| compound | space group | functional | remark | mixing energy relative to Sr$_{2}$Ag$_{2}$ZrS$_{5}$ and Sr$_{2}$Ag$_{2}$ZrSe$_{5}$ in the C2/m structure [meV per atom] |
|---|---|---|---|---|
| Sr2Ag2ZrSe3S2 | C2/m | BLYP | doubtful: it includes the strain energy of another functional's geometry | 9.982 |